First-principles data

Formula	Case	Functional	Remark	(+2/+1) trap energy level above the β-Ga2O3 valence band (E_T − E_V) [eV]
an O vacancy near the interface of amorphous Al2O3 on β-Ga2O3(-201)	6.0 Å into the β-Ga2O3 from interface 2, at a site bonded to 4 Ga	r2SCAN	one site in one model; one charge is only metastable; the same calculation in HSE06 missed its lab check	3.10